DFT results

Within transition-state theory on r2SCAN+rVV10 (no better than guessing on published processes), the initial uptake of bis(ethylcyclopentadienyl)ruthenium with no inhibitor on bare NiSi(010), in the setting Pnma, whose b is the shortest axis versus methylated amorphous SiO2 (a model of SiOCH), with 2.8 Si-CH3 and 1.4 OH per nm² (at 10 Pa precursor) (remark: this method missed its lab check on sticking probabilities; first steps on ideal surfaces, not a film's selectivity; one patch of a glass that a learned potential made; the limits are for a further step that takes 1 s or no time; the slab has a lower form; the slab may have a lower form; this approach missed its lab check on selectivity; uptake on NiSi(010) may be too high; uptake on SiOCH may be too high) is found to have a lower-bound estimate of the decadic logarithm of the uptake-rate ratio of NiSi(010) to SiOCH at 150 °C of 18.8 and an upper limit of lg(R_NiSi(010)/R_SiOCH) at T = 150 °C of 22.8.